First-principles data

According to WC, cubic AlPtRhMn (F-43m) (remark: doubtful: it includes the strain energy of another functional's geometry) has a ΔE_f of -0.63 eV/atom.

At the DFT (LDA) level, rhombohedral Sr2SbBr (R-3m) (remark: doubtful: it includes the strain energy of another functional's geometry) shows a ΔE_f of -1.58 eV/atom.

According to DFT-PBEsol, tetragonal HfGeO4 (P-42_1m) has a ΔE_f of -2.55 eV/atom.

At the optB88-vdW level, monoclinic Zn2Ca3BaN2Sb2 (Pm) (remark: doubtful: it includes the strain energy of another functional's geometry) shows a ΔE_f of -0.89 eV/atom.

According to DFT-r2SCAN, monoclinic Sn4Cd2Pb2TeS7 (Cm) (remark: doubtful: it includes the strain energy of another functional's geometry) has a ΔE_f of -0.48 eV/atom.

According to DFT-HSE06, tetragonal GaCr4 (I4/m) (remark: doubtful: it includes the strain energy of another functional's geometry) has a ΔE_f of 0.81 eV/atom.

At the DFT-r2SCAN level, cubic AgBaSi (P2_13) shows a ΔE_f of -0.36 eV/atom.

According to DFT-PBEsol, BeHg4Te5 (Cm) has a ΔE_f of -0.16 eV/atom.